Formula  Space group  Case  Method  Remark  Result
Zr2S  P63/mmc  neutral S vacancy, 24-atom cell  HSE12  -  density of states within about 0.4 eV of the Fermi energy 0.358 states/eV per atom
cubic MgBa2SbO6  Fm-3m, No. 225  silicon replacing antimony, substitution level 1/4  r²SCAN  doubtful: the average over energy may be far from the value at the Fermi level itself, and can even change the other way  density of states within about 0.4 eV of the Fermi energy 0.606 states/eV per atom
orthorhombic strontium lanthanum vanadium oxide SrLaVO4  Cmcm, No. 63  -  WC  -  density of states within about 0.4 eV of the Fermi energy 0.297 states/eV per atom; spin polarization near the Fermi level 76.80 %; largest local magnetic moment (spin contribution) 1.648 μB
monoclinic Ca-Pt-Zn compound Ca3Pt7Zn2  C2/m, No. 12  aluminum replacing zinc, substitution level 1/6  rev-vdW-DF2  -  density of states within about 0.4 eV of the Fermi energy 0.499 states/eV per atom
tetragonal Mn-Pd-Al compound MnPd6Al  P4/mmm, No. 123  neutral antisite aluminum on the manganese sublattice, 32 atoms/cell  r²SCAN  -  density of states within about 0.4 eV of the Fermi energy 0.742 states/eV per atom; spin polarization near the Fermi level -1.25 %; total magnetic moment per cell 13.81 μB; largest local magnetic moment (spin contribution) 4.240 μB
UOS  P4/nmm  -  PBEsol+SOC  doubtful  density of states within about 0.4 eV of the Fermi energy 1.626 states/eV per atom
monoclinic hafnium tantalum titanium selenide HfTaTi2Se8  Cm, No. 8  neutral selenium interstitial, 36 atoms/cell  r2SCAN+D3(BJ)  -  density of states within about 0.4 eV of the Fermi energy 0.365 states/eV per atom
triclinic Sn2Cu4Te5S  P1, No. 1  -  LDA  -  density of states within about 0.4 eV of the Fermi energy 0.265 states/eV per atom
monoclinic Ti2NbTe2Se4  C2/m, No. 12  -  optB88-vdW  -  density of states within about 0.4 eV of the Fermi energy 0.533 states/eV per atom
orthorhombic strontium copper oxide SrCu2O3  Cmmm, No. 65  carbon replacing oxygen (6-fold site), dopant: C, 5.56%  OFR2  -  density of states within about 0.4 eV of the Fermi energy 0.390 states/eV per atom
TiTaNbIr  F-43m  neutral Ti vacancy, 32-atom cell  r2SCAN-L  -  density of states within about 0.4 eV of the Fermi energy 0.836 states/eV per atom
Zr4TeSe3  Pmm2  -  GGA-PBEsol  -  density of states within about 0.4 eV of the Fermi energy 0.403 states/eV per atom; modulus of rigidity (Hill average) 74.96 GPa; VRH-averaged elastic modulus E 186.7 GPa; largest normal-mode wavenumber at the simulation cell's Brillouin-zone center 240.8 cm^-1; polycrystalline Poisson's ratio ν (Hill average) 0.245; longitudinal wave velocity of the polycrystalline aggregate 5.452 km/s
Ba5InSi2  I4/mcm  neutral In vacancy, 32-atom cell  HSE  -  density of states within about 0.4 eV of the Fermi energy 0.556 states/eV per atom
tetragonal Mg-Au-Al compound MgAu2Al  I4/mmm, No. 139  -  LAK  -  density of states within about 0.4 eV of the Fermi energy 0.248 states/eV per atom
cubic Ir-Pd-Cu-Ga compound IrPdCuGa  F-43m, No. 216  neutral gallium vacancy, 32 atoms/cell  r²SCAN  -  density of states within about 0.4 eV of the Fermi energy 0.605 states/eV per atom
Sr6AgIn  C2/m  neutral Sr vacancy (13-fold site), 32-atom cell  MS0  -  density of states within about 0.4 eV of the Fermi energy 0.948 states/eV per atom
hexagonal palladium carbide Pd3C  P6_322, No. 182  -  LAK  -  density of states within about 0.4 eV of the Fermi energy 0.398 states/eV per atom
orthorhombic Ti-W-Co-Al compound TiWCo6Al4  Pmmm, No. 47  -  GGA-PBEsol  -  density of states within about 0.4 eV of the Fermi energy 0.681 states/eV per atom; spin polarization near the Fermi level 7.11 %; largest local magnetic moment (spin contribution) 0.844 μB
orthorhombic La5Ge2Sb  Fmmm, No. 69  -  LDA  -  density of states within about 0.4 eV of the Fermi energy 1.144 states/eV per atom
monoclinic iron aluminum oxide Fe9Al15O32  C2/m, No. 12  -  r²SCAN  not the ground state  density of states within about 0.4 eV of the Fermi energy 0.209 states/eV per atom; spin polarization near the Fermi level -99.99 %; largest local magnetic moment (spin contribution) 3.648 μB
CsCl-type RuTi  -  -  HSE  -  density of states within about 0.4 eV of the Fermi energy 0.159 states/eV per atom
orthorhombic ruthenium boride RuB2  Pmmn, No. 59  silicon replacing ruthenium, dopant: Si, 25%  rSCAN  -  density of states within about 0.4 eV of the Fermi energy 0.318 states/eV per atom
tetragonal Ti-Au compound Ti2Au  I4/mmm, No. 139  -  GGA-PBEsol  -  density of states within about 0.4 eV of the Fermi energy 0.780 states/eV per atom
LuIr3B2  P6/mmm  neutral Lu vacancy, 36-atom cell  r²SCAN  -  density of states within about 0.4 eV of the Fermi energy 0.339 states/eV per atom